DFT results

formula; symmetry; case; functional; result
orthorhombic Mo₃Ru; Immm; -; SevenNet-l3i5 (machine-learned potential); lowest zone-centre optic mode frequency (negative when imaginary) 93.45 cm-1
monoclinic In₂Ge; C2/m; -; DFT (PBEsol); lowest zone-centre optic mode frequency (negative when imaginary) 34.67 cm-1
monoclinic Ta₆O; C2/m; (001) plane strained biaxially by -1.2%; DFT (PBEsol); lowest zone-centre optic mode frequency (negative when imaginary) 91.34 cm-1
tetragonal Ti₂SiSn; I4̄m2; with the lattice vectors of Ti₂AlSn; PET-OMat-S (machine-learned potential); lowest zone-centre optic mode frequency (negative when imaginary) 101.8 cm-1
trigonal MgZn₅S₂Te₄; P3m1; external pressure of 6 GPa; DFT (r2SCAN); lowest zone-centre optic mode frequency (negative when imaginary) 23.43 cm-1
tetragonal AuAg₄; I4/m; external pressure of 2.5 GPa; DFT (PBEsol); lowest zone-centre optic mode frequency (negative when imaginary) 97.56 cm-1
LaYZn2In2; P-3m1; -; DFT (r2SCAN); lowest zone-centre optic mode frequency (negative when imaginary) -73.67 cm-1
monoclinic Co₂P₂O₇; C2/m; -; hybrid DFT (HSE06); lowest zone-centre optic mode frequency (negative when imaginary) 91.46 cm-1
Sr4Au4As3P; Imm2; -1.5% biaxial strain in the (001) plane; MACE-MPA-0 (machine-learned potential); lowest zone-centre optic mode frequency (negative when imaginary) 20.57 cm-1
orthorhombic V₃Cr₂W₇; Immm; (100) plane strained biaxially by +3.6%; DFT (r2SCAN); lowest zone-centre optic mode frequency (negative when imaginary) 107.5 cm-1
tetragonal LaRu₂SiAs; I4mm; -; PET-MAD-S 1.6 (machine-learned potential); lowest zone-centre optic mode frequency (negative when imaginary) 96.44 cm-1
tetragonal Mo₂IrRh; P4/mmm; +2.4% equibiaxial strain in (001), other strain components zero; DFT (PBEsol); lowest zone-centre optic mode frequency (negative when imaginary) 106.7 cm-1
cubic NbCo₂Cu; Fm3̄m; (001) plane strained biaxially by -0.75%; DFT (r2SCAN); lowest zone-centre optic mode frequency (negative when imaginary) 209.3 cm-1
monoclinic CoPt₂Ni; P2/m; -; HSE12; lowest zone-centre optic mode frequency (negative when imaginary) 101.5 cm-1
rhombohedral MgCdO₂; R3m; (0001) plane strained biaxially by +3.6%; DFT (PBEsol); "lowest zone-centre optic mode frequency (negative when imaginary) 95.24 cm-1; average lattice thermal conductivity at 300 K 18.40 W m-1 K-1; κ_lat ⊥ c at 300 K 21.10 W m-1 K-1; average lattice thermal conductivity of the isotopically pure crystal at 300 K 19.53 W m-1 K-1"
trigonal AlBN₂; P3m1; (0001) plane strained biaxially by +1%; DFT (r2SCAN); lowest zone-centre optic mode frequency (negative when imaginary) 317.5 cm-1
TaRhNiLi; I-4m2; -; DFT (PBEsol); lowest zone-centre optic mode frequency (negative when imaginary) 170.8 cm-1
cubic MgZrIrGa; F4̄3m; -; hybrid DFT (HSE06); lowest zone-centre optic mode frequency (negative when imaginary) 139.4 cm-1
Cs2CoS2F; P-3m1; +0.75% uniaxial strain along [0001]; DFT (PBEsol); lowest zone-centre optic mode frequency (negative when imaginary) 48.67 cm-1
chalcopyrite MgGeP₂; -; +2% equibiaxial strain in (100), other strain components zero; DFT (PBEsol); lowest zone-centre optic mode frequency (negative when imaginary) 105.0 cm-1
rhombohedral In₃GaSe₂S₂; R3m; +3% [112̄0] uniaxial strain, lateral dimensions fixed; PET-OMat-S+D3(BJ) (machine-learned potential); lowest zone-centre optic mode frequency (negative when imaginary) 20.65 cm-1
rhombohedral S; -; -; vdW-DF3-opt1; lowest zone-centre optic mode frequency (negative when imaginary) 108.0 cm-1
monoclinic MgSbO₂F; P2₁/m; under uniaxial strain of +1% in the [001] direction; r2SCAN+rVV10; lowest zone-centre optic mode frequency (negative when imaginary) 89.92 cm-1
rhombohedral MgHg₃ZnTe₅; R3m; under uniaxial strain of +2.4% in the [112̄0] direction; DFT (PBEsol); lowest zone-centre optic mode frequency (negative when imaginary) 16.67 cm-1